Simulation summary

- m-Hf0.25Zr0.75O2 (space group P21/c) with uncompensated oxygen vacancies at 4.69% of oxygen sites, zero pressure, one Zr24Hf8O61 SQS: HSE06 on r²SCAN+rVV10 geometries (remark: not checked against measurements) highest filled level relative to the polar Pca21 phase's (aligned at the anions) 0.51 eV, lowest empty level relative to the polar Pca21 phase's (aligned at the anions) -0.12 eV
- antipolar orthorhombic (Pbca) HfO2 with Cd on 3.12% of the cation sites and compensating vacancies on 1.56% of the O sites, stress-free, one quasi-random Hf31CdO63 cell: HSE06 on r²SCAN+rVV10 geometries (remark: not checked against measurements) highest filled level relative to the polar Pca21 phase's (aligned at the anions) -0.09 eV, lowest empty level relative to the polar Pca21 phase's (aligned at the anions) 0.06 eV